Simulation summary

With hybrid DFT (HSE06), we obtain for the barium–titanium complex (Ba_Hf–Ti_Hf) in monoclinic hafnium dioxide in P2₁/c (charge -1, spin 1/2, about C1 symmetry, nucleus: Hf with 7 O at 1.98 to 2.31 Å, 2.23 Å from the atom with the most spin) (remark: this charge is never the stable one; the isotropic part lacks core polarization) a hafnium-177 hyperfine interaction tensor eigenvalue closest to zero of -16.7 MHz, an intermediate-magnitude principal value of the ¹⁷⁷Hf hyperfine tensor of -17.9 MHz and a largest-magnitude principal value of the ¹⁷⁷Hf hyperfine tensor of -19.0 MHz.